Relaxed structures from a DFT study of the recoil ejection of Ta from the surface of bare Ta(100)

They can include metastable forms, forms that only their symmetry keeps from distorting, and reference structures, such as a clean host or a free molecule. Many lattices were held, and may come from another functional. Learned potentials proposed many of the starting structures, and made any amorphous part.

A slab (56 Ta atoms), relaxed in r2SCAN with the first 16 atoms held:
56
Lattice="9.316 0 0 0 9.316 0 0 0 23.9" pbc="T T F"
Ta 2.329 0 2
Ta 6.987 0 2
Ta 0 2.329 2
Ta 4.658 2.329 2
Ta 2.329 4.658 2
Ta 6.987 4.658 2
Ta 0 6.987 2
Ta 4.658 6.987 2
Ta 0 0 3.647
Ta 4.658 0 3.647
Ta 2.329 2.329 3.647
Ta 6.987 2.329 3.647
Ta 0 4.658 3.647
Ta 4.658 4.658 3.647
Ta 2.329 6.987 3.647
Ta 6.987 6.987 3.647
Ta 2.329 0 5.283
Ta 6.987 0 5.283
Ta 0 2.329 5.283
Ta 4.658 2.329 5.283
Ta 2.329 4.658 5.283
Ta 6.987 4.658 5.283
Ta 0 6.987 5.283
Ta 4.658 6.987 5.283
Ta 0 0 6.97
Ta 4.658 0 6.97
Ta 2.329 2.329 6.97
Ta 6.987 2.329 6.97
Ta 0 4.658 6.97
Ta 4.658 4.658 6.97
Ta 2.329 6.987 6.97
Ta 6.987 6.987 6.97
Ta 2.329 0 8.677
Ta 6.987 0 8.677
Ta 0 2.329 8.677
Ta 4.658 2.329 8.677
Ta 2.329 4.658 8.677
Ta 6.987 4.658 8.677
Ta 0 6.987 8.677
Ta 4.658 6.987 8.677
Ta 0 0 10.321
Ta 4.658 0 10.321
Ta 2.329 2.329 10.32
Ta 6.987 2.329 10.321
Ta 0 4.658 10.32
Ta 4.658 4.658 10.32
Ta 2.329 6.987 10.321
Ta 6.987 6.987 10.321
Ta 2.329 0 11.791
Ta 6.987 0 11.791
Ta 0 2.329 11.791
Ta 4.658 2.329 11.791
Ta 2.329 4.658 11.791
Ta 6.987 4.658 11.791
Ta 0 6.987 11.791
Ta 4.658 6.987 11.791
